First-principles data

formula	symmetry	theory	result
Bi15Co13Zr15	I-4m2, No. 119	r2SCAN	density 9.95 g/cm³; energy above the convex hull of competing phases 26 meV/atom; E_coh per atom 4.61 eV per atom; electronic density of states at the Fermi level N(E_F) 0.05 per eV per atom
Ga3Na3Te2O12	Ia-3d, No. 230	r2SCAN	density 5.09 g/cm³; energy above the convex hull of competing phases -34 meV/atom; E_coh per atom 4.27 eV per atom